Calculations on Ca2ScNbO6 in Pmm2, #25 with MACE-MPA-0 (machine-learned potential) yield a volume of 13.9 Å³/atom.